compound & symmetry & system & functional & result \\
\hline
tetragonal Na5CuO2Te & P4/mmm & - & PBEsol & lowest optical-branch frequency at the BZ center (negative for an imaginary mode) 92.05 cm-1 \\
Ca2V2N3 & C2/m & - & PBEsol & average nearest-neighbor distance at the 4-coordinate V site 1.937 Å \\
rhombohedral ScGe3BiTe6 & R3m & at 2 GPa & rev-vdW-DF2 & calculated bandgap 0.0 eV \\
tetragonal PbTa2O6 & P4/mmm & - & LDA & calculated bandgap 2.2 eV \\
tetragonal MnFe8Co3Ni4 & P4mm & - & HSEsol & calculated bandgap 0.0 eV \\
tetragonal La4AsSe7 & P-4m2 & - & HISS & atomic volume 25 A^3/atom \\
hexagonal Ti3Ni3Si2Ge & P-6 & - & MACE-MPA-0 (machine-learned potential) & E_form -0.7 eV per atom \\
orthorhombic HfIrCu & Cmcm & - & rev-vdW-DF2 & E_form -0.6 eV per atom \\